compound	space group	theory	remark	net spin moment [μB per atom]
Mn3Cl8	#166	r2SCAN+rVV10	-	1.2
beta-barium fluorozirconate	-	DFT (PBE)	-	0.0
P2NH2S3	#1	r2SCAN+D4	-	0.0
PdMnCs2Cl6	#166	r2SCAN+U+rVV10	-	0.0
Cr3Co2GeN	Fd-3m	DFT-LDA	the magnetic order is undecided	0.0
ReMnAl4	P4/mmm	r2SCAN meta-GGA	-	0.5
MnGeO2	#15	r2SCAN+U	-	0.0
MnNi3Na4O8	#166	PBE+U	-	0.4